We ran BEEF-vdW on the (110) surface of Ti3RuPd4 (P4/mmm) (11.2 Å film) (remark: doubtful: it includes the strain energy of another functional's geometry) and found that its surface energy γ is 1.68 J/m2. We ran PET-OMat-S (machine-learned potential) on the (0001) surface of MnNi3 (#194) (thickness t = 6.1 Å) and found that its surface energy γ is 1.98 J/m2. We ran PBEsol on the (10-10) surface of FrICl2 (#166) (thickness t = 10.9 Å) and found that its surface energy γ is 0.11 J/m2. We ran rMS-RPBEl on the (11-20) surface of Ti4GaC2Se (#187) (thickness t = 7.8 Å) (remark: doubtful: it includes the strain energy of another functional's geometry) and found that its surface energy γ is 2.05 J/m2. We ran PBEsol on the (110) surface of BaLa8Ir4 (#12) (thickness t = 8.2 Å) and found that its surface energy γ is 0.82 J/m2. When the (100) surface of SrTeO4 (Pbcn) (8.4 Å film) is calculated with r2SCAN, the surface energy γ is 0.98 J/m2. We ran r2SCAN on the (001) surface of BaSn2O3 (#74) (thickness t = 15.4 Å) and found that its surface energy γ is 0.27 J/m2. We ran r2SCAN on the (0001) surface of Pd3Te2 (#155) (thickness t = 5.3 Å) and found that its surface energy γ is 0.98 J/m2. When the (10-11) surface of Ni2Se3 (#167) (thickness t = 7.5 Å) is calculated with LDA (remark: doubtful: it includes the strain energy of another functional's geometry), the surface energy γ is 0.84 J/m2. We ran PBEsol on the (110) surface of Cr2CoGe (#216) (thickness t = 6.0 Å) (remark: doubtful) and found that its surface energy γ is 2.20 J/m2. When the (010) surface of InGaB2As4 (#1) (thickness t = 7.4 Å) is calculated with r2SCAN, the surface energy γ is 0.57 J/m2. We ran r²SCAN+rVV10 on the (10-11) surface of Ti2In2N (R-3m) (10.8 Å film) (remark: doubtful: it includes the strain energy of another functional's geometry) and found that its surface energy γ is 1.92 J/m2.